Computed values

compound	case	theory	remark	core-level O 1s binding-energy shift (relative to its element's mean in the defect-free film) [eV]
InGaZnO4 in a low-density amorphous state at 5.24 g/cm³	O atom (of a hydroxyl; neighbours Zn at 1.97 Å (which has 5 O), In at 2.14 Å (6 O); H at 0.978 Å; 0.98 Å from the defect) at interstitial H (charge -1; as a hydroxyl; nearest metals Zn at 2.5 Å, In at 2.7 Å, In at 2.9 Å, Zn at 3.0 Å and In at 3.4 Å)	HSE06 ΔSCF on r2SCAN geometries	a learned potential made the glass; the structure isn't a minimum in HSE06; it may ionize in a larger cell; metals trap two of the electrons, and in HSE06 such forms are almost never as stable as charge +1; without the cell's charged background, about 0.2 eV higher per unit of positive charge	0.00